Crystal, Symmetry, System, Theory, Result
La2Pd2Ag, Cmmm, -, vdW-DF-cx, N(E) within ~0.2 eV of E_F 0.701 states/eV per atom
AlAu4Ag4, "Cm, no. 8", "+2% equibiaxial strain in (001), other strain components zero", GGA-PBEsol, N(E) within ~0.2 eV of E_F 0.304 states/eV per atom; strain-induced change in total energy 11.38 meV per atom; direction-averaged in-plane stress σ_ip (positive for tension) 5.184 GPa